DFT results

formula & symmetry & case & method & result \\
\hline
CdMn$_3$Ge$_2$ & P6/mmm & - & DFT (r2SCAN) & density of states within about 0.2 eV of the Fermi level 0.422 states/eV per atom; spin polarisation near the Fermi level -34.01 %; largest spin moment on one atom 3.322 μB \\
Ni$_2$CoHf$_3$Si$_3$ & P3m1 & - & WC & density of states within about 0.2 eV of the Fermi level 0.574 states/eV per atom \\
In$_2$AgAu$_2$Pt & R3m & P = 6 GPa & r2SCAN+SOC & density of states within about 0.2 eV of the Fermi level 0.360 states/eV per atom \\
Pd$_7$Co & Fm$\bar{3}$m & in the unit cell of CoFe$_7$ & DFT (LDA) & density of states within about 0.2 eV of the Fermi level 1.464 states/eV per atom; spin polarisation near the Fermi level -34.33 %; largest spin moment on one atom 1.855 μB \\